r2SCAN+rVV10 gives ZrTiSe4 (P2/c, no. 13) a total magnetic moment per atom of 0.00 μB/atom.
r2SCAN gives ThPS (Imma, no. 74) a cell volume per atom of 21.6 Å^3/atom.